Simulation summary

DFT (r2SCAN) gives RbCO3 (space group R-3c) (remark: doubtful) a unit cell dimension c of 21.12 Å.
MS-PBEl gives TiRh2Zn (space group P4/mmm) a D(E) averaged from about 0.2 eV below to about 0.2 eV above EF of 0.267 states/eV per atom and a mean carrier speed at the Fermi energy of 2.935 10⁵ m/s.
hybrid DFT (HSE06) gives Au10ZnAg (space group C2/m) an average volume per atom of 17.3 Å³/atom.
SOGGA11 gives aluminium orthovanadate (space group C2/m) a theoretical minimum vertical band gap of 2.805 eV.
DFT-PBEsol predicts that Al2HfO5 (space group C2/c) has a theoretical energy gap of 3.97 eV.
LDA (VWN) predicts that Zr2GaN (space group C2/m) has a D(E) averaged from about 0.4 eV below to about 0.4 eV above EF of 0.387 states/eV per atom.
hybrid DFT (HSE06) gives HfNbRuZn (space group I4/mmm) a D(E) averaged from about 0.2 eV below to about 0.2 eV above EF of 0.490 states/eV per atom.
DFT (r2SCAN) predicts that AgInSnO4 (space group I-4) has a theoretical energy gap of 0.59 eV.